[HSE06 on r2SCAN geometries] amorphous multicomponent oxide with In, Ga and Zn cations in a mole ratio of 10:1:1, In atom (bonded to 6 O at 2.09 to 2.30 Å), defect-free, melt-quenched sample 3 (remark: such values missed their lab check, which had only other elements; a learned potential made the glass): C_Q (e²qQ/h) of ¹¹⁵In = 198 MHz
[r2SCAN+rVV10] single Mn atom on freestanding pristine monolayer 1H-MoSe2, at its landing site: Bader charge on the Mn atom = 0.70 e, Hirshfeld magnetic moment of Mn = 5.31 μ_B, total magnetisation = 5 μ_B, d_min(Mn–Se) = 2.61 Å
[r2SCAN+rVV10] polar orthorhombic (Pca21) ZrO2 with Gd on 6.25% of the cation sites and compensating vacancies on 1.56% of the O sites, epitaxially strained to the (001) plane of the polar phase at -1% biaxial strain, in its own lowest-energy orientation, single Zr30Gd2O63 SQS (remark: not checked against measurements): pseudocubic lattice parameter, shortest axis = 5.037 Å, middle pseudocubic lattice parameter = 5.160 Å, longest pseudocubic lattice parameter = 5.224 Å
[r2SCAN ΔSCF on r2SCAN+rVV10 geometries] pristine Mo(110), O atom (bonded to 3 Mo of the surface) of the adsorbed product of the step OH* → O* + H* (earlier: OH is adsorbed alone), adsorbate coverage of 0.89 per nm² (remark: the product may have lower forms): O 1s XPS peak position on a Fermi-referenced binding-energy scale calibrated with one measured line = 530.27 eV
[r2SCAN+rVV10] the (210) surface of antipolar orthorhombic (Pbca) ZrO2, long axis a, with water at a chemical potential of -1.0 eV from a free molecule's energy at 0 K, lowest termination found (remark: not checked against measurements): surface energy = 1.87 J/m², water coverage = 0 H2O per nm²
[ωB97M-V without VV10//ωB97X-D3(BJ)] gaseous ZnMe(NEtMe), name: (ethylmethylamido)(methyl)zinc (remark: not checked against measurements): mean static electronic polarizability ⟨α⟩ = 13.0 Å3
[r2SCAN + one-dimensional multiphonon theory with HSE06 coupling] β-Si3N4, Sn-on-Si substitution, spin state with total moment 0 μB for defect charge 0 and 1 μB for defect charge -1 (remark: one charge is never the lowest (negative U); the carrier changes its orbital on the way; from an extrapolated curve; near or past the s-wave limit, so it only shows fast capture; such values missed their lab check badly, and real capture can be far faster): direct nonradiative multiphonon electron capture cross section at T = 300 K, initial charge state 0 = 1.7e-16 cm²
[optB88-vdW//rev-vdW-DF2] SiCl3_ad → SiCl2_ad + Cl_ad on IrSi (011) (Si-terminated, axes b < a < c) (remark: the same calculation in rev-vdW-DF2 missed its lab check): activation energy (E_a) relative to the adsorbed reactant state = 0.02 eV